First-principles data

Calculations on YMo (space group P21/c) with r2SCAN (remark: the magnetic order is undecided) yield a net magnetic moment μ of 0.08 μ_B/atom.

Calculations on NiSb2S4 (space group R-3m) with r²SCAN+rVV10 yield a net magnetic moment μ of 0.00 μ_B/atom.

With r²SCAN+rVV10, we obtain for B1 N1 O4 (space group No. 9) a net magnetic moment μ of 0.00 μ_B/atom.

Calculations on Cs9 O21 Os4 (space group No. 1) with r2SCAN (remark: the magnetic order is undecided) yield a net magnetic moment μ of 0.03 μ_B/atom.

Calculations on 2H-CrS₂ (space group No. 194) with r2SCAN yield a net magnetic moment μ of 0.00 μ_B/atom.

With r²SCAN+rVV10, we obtain for Co1 Ga1 Se3 (space group No. 156) a net magnetic moment μ of 0.00 μ_B/atom.

With r2SCAN, we obtain for Ta2MoO8 (space group Cm) a net magnetic moment μ of 0.00 μ_B/atom.

With rev-vdW-DF2, we obtain for Ge1 Pd1 S3 (space group No. 51) a net magnetic moment μ of 0.00 μ_B/atom.

With r²SCAN+rVV10, we obtain for Mg2HgZnTe4 (space group I-4) a net magnetic moment μ of 0.00 μ_B/atom.

Calculations on Cs1 O14 Os3 W2 (space group No. 166) with r²SCAN+U (remark: the magnetic order is undecided) yield a net magnetic moment μ of 0.00 μ_B/atom.

Calculations on Al3 Lu1 O6 (space group No. 15) with r²SCAN+rVV10 yield a net magnetic moment μ of 0.00 μ_B/atom.

Calculations on Cu3HgO4 (space group P-1) with r²SCAN+U yield a net magnetic moment μ of 0.00 μ_B/atom.

Calculations on N1 Se4 Sr1 V3 (space group No. 2) with r2SCAN yield a net magnetic moment μ of 0.00 μ_B/atom.

Calculations on Bi2 Cd1 In1 Rb1 (space group No. 11) with r²SCAN+rVV10 yield a net magnetic moment μ of 0.00 μ_B/atom.

With r²SCAN+rVV10, we obtain for Au2 S4 Sn3 (space group No. 166) a net magnetic moment μ of 0.00 μ_B/atom.

With r²SCAN+U+rVV10, we obtain for Cr2 Cu3 F17 (space group No. 12) a net magnetic moment μ of 0.00 μ_B/atom.